HSE12s predicts that a (101)-cut slab of Zr6C2N (about 10 Å thick ({301} on the underlying tetragonal axes), with B for the outermost C) has a calculated electronic band gap of 0.00 eV.
HSE06 predicts that the (0 0 1) surface plane of TaPt2 in No. 139 (8.4 Å film) has a calculated electronic band gap of 0.00 eV.
r2SCAN+SOC predicts that Ba3Rh3CuIr2Sn6 in No. 22 has a calculated electronic band gap of 0.00 eV.
PBEsol gives MgHoSn in No. 139 a calculated electronic band gap of 0.00 eV.
PBEsol+DMFT predicts that a (100)-cut slab of CaCo2Si2 (about 10 Å thick) has a calculated electronic band gap of 0.00 eV.
PBEsol predicts that the (1 0 0) surface plane of FePtCu in No. 44 (4.0 Å film) has a calculated electronic band gap of 0.00 eV.
vdW-DF-cx predicts that the (110) surface of Sc4AsSe4 in I4/m (6.0 Å film) has a calculated electronic band gap of 0.00 eV.
HSE06 gives the (0 1 0) surface plane of Ga2SSeTe in No. 8 (3.9 Å film) a calculated electronic band gap of 2.96 eV.
mBJ predicts that SrPb4S5 in No. 71 has a calculated electronic band gap of 1.69 eV.
PBEsol gives the (010) surface of RbHS in P21/m (10.1 Å film) a calculated electronic band gap of 2.98 eV.
HISS predicts that BaBi2O4 in No. 166 has a calculated electronic band gap of 3.54 eV.
HSE06 predicts that the (0 0 1) surface plane of Rb2SrSnTe4 in No. 121 (11.9 Å film) has a calculated electronic band gap of 1.64 eV.